DFT results

Q: What does DFT (r2SCAN) give for tetragonal Y₂RuPtC (P4/mmm)?
A: The plasma frequency is 4.78 eV, the rms Fermi velocity is 6.10 ×10⁵ m/s, the resistivity times mean free path is 13.9 ×10⁻¹⁶ Ω m², the lowest plasma frequency is 3.14 eV, the highest plasma frequency is 7.00 eV and the resistivity times mean free path along best axis is 6.83 ×10⁻¹⁶ Ω m².

Task: estimate the DFT (r2SCAN) result for LaGaN (R-3m).
Answer: mean Bader basin volume (La) 21.3 Å³, mean Bader basin volume (Ga) 19.3 Å³ and mean Bader basin volume (N) 17.2 Å³

Q: What does r²SCAN+U give for cubic EuNiAmSbO₆ (F4̄3m)?
A: The computed whole band gap of the insulating spin is 3.17 eV.

Task: estimate the r²SCAN+rVV10 result for La6AuTe2 (P-62m).
Answer: electrons per atom (filled shells, Te 5s) 1.6, band centre from the Fermi level (filled shells, Te 5s) -12.10 eV, electrons per atom (filled shells, Te 5p) 4.2 and band centre from the Fermi level (filled shells, Te 5p) -3.97 eV

Q: What does DFT (r2SCAN) give for LaMg4In2 (P42/mnm)?
A: The field gradient Vzz (Mg) is 0.56 ×10²¹ V/m², the field gradient's asymmetry (Mg) is 0.42, the quadrupole coupling size (Mg) is 2.69 MHz, the highest NQR line (Mg) is 0.781 MHz, the field gradient Vzz (In) is 8.20 ×10²¹ V/m² and the field gradient's asymmetry (In) is 0.08.

Task: estimate the DFT (r2SCAN) result for cubic ZrNiIrIn (F4̄3m).
Answer: mean Bader charge (Zr) 1.67 e, mean Bader charge (Ni) -0.37 e, mean Bader charge (Ir) -1.72 e and mean Bader charge (In) 0.42 e

Q: What does DFT (r2SCAN) give for monoclinic WNi₂Rh₂ (C2/m)?
A: The unscreened plasma energy of free electrons is 4.07 eV, the least unscreened plasma energy over polarisations is 3.89 eV, the plasmonic quality −ε1/ε2 at 633 nm is 0.04, the sunlight absorbed by an opaque piece is 34 %, the daylight through a 10 nm film is 12 % and the width of hyperbolic range is 0.00 eV.

Q: What does r²SCAN+rVV10 shifted to the HSE06 gap give for triclinic C₁₄H₁₈N₄O₁₂Zn (P1̄)?
A: The onset of direct absorption at 1 per μm is 4.44 eV, the computed onset above band gap is 0.61 eV, the onset of direct absorption at 10 per μm is 5.21 eV, the direct absorption at 589 nm is 0.00 per μm and the efficiency of an ideal solar cell 0.5 μm thick by direct absorption is 0.0 %.

Task: estimate the DFT (r2SCAN) result for trigonal BaRh₂O₆ (P3̄1m).
Answer: shear modulus 34.4 GPa, Young's modulus 92.0 GPa, Poisson ratio 0.34, density 5.50 g/cm³, hydrostatic bulk modulus 82.7 GPa and universal anisotropy index 1.6

Q: What does DFT (r2SCAN) give for tetragonal CrNi₂Pt₉ (P4/mmm)?
A: The field gradient Vzz (Cr) is 0.16 ×10²¹ V/m², the field gradient's asymmetry (Cr) is 0.00, the quadrupole coupling size (Cr) is 0.591 MHz and the highest NQR line (Cr) is 0.296 MHz.

Q: What does r²SCAN+U give for tetragonal MnSnO₄ (I4̄m2)?
A: The bulk modulus is 171 GPa.

Task: estimate the r²SCAN+U result for orthorhombic Ba₂BiCu₄O₈ (Cmmm).
Answer: states at Fermi level with spin-orbit coupling 0.17 per eV per atom